formula; case; functional; remark; result
gaseous MnF2⁻; quintet, anion of: manganese difluoride; r2SCAN-D4//ωB97X-D3(BJ); -; ΔE_elec (septet minus quintet) 0.31 eV
gas-phase dissociative electron attachment e⁻ + SiH3(NEtMe) → SiH3⁻ + NEtMe; -; CCSD(T)//ωB97X-D3(BJ); not checked against measurements; thermodynamic threshold (T = 0 K) 2.43 eV
N on O's site in amorphous Ga-Zn oxide (Ga:Zn = 1:5); at an O site originally bonded to Zn at 1.82 Å, Zn at 2.05 Å, Zn at 2.12 Å, Zn at 2.18 Å; HISS; "a learned potential made the glass; not checked against measurements, and a related check on crystals missed; a single hole may be bound too weakly; one site in one model"; "(0/+) charge transition level below the CBM 2.17 eV; (-/0) charge transition level below the CBM 1.20 eV; (0/+) charge transition level above the VBM 1.22 eV; (-/0) charge transition level above the VBM 2.19 eV"
clean (110) surface of tungsten; "Hf atom (in Br4Hf; bonded to 4 Br, and to 4 W of the surface) of reacted HfBr4 (split into Br2Hf (on W) and 2 × Br (on W)), areal coverage of 0.88 per square nanometer"; RPBE ΔSCF on r2SCAN+rVV10 geometries; "not checked against measurements; other products may be lower; less sure for a transition metal in a compound"; ΔEB(Hf 4f7/2) relative to Hf bound to 4 Br in HfBr4(g), with the adsorbate-free work function φ added to the Fermi-referenced EB -3.78 eV